At the MS2 level, La$_3$ZnCdSn$_2$ (Imm2, orthorhombic) (remark: doubtful: it includes the strain energy of another functional's geometry) shows a ΔE$_{mix}$ vs. Immm La$_3$Zn$_2$Sn$_2$ and Immm La$_3$Cd$_2$Sn$_2$ of 2.881 meV per atom.